Calculated properties

crystal & symmetry & functional & bulk modulus [GPa] \\
\hline
K2Zr3Pd9P7 & P-6 & r2SCAN & 125 \\
WZr15O9N16 & No. 1 & r2SCAN & 207 \\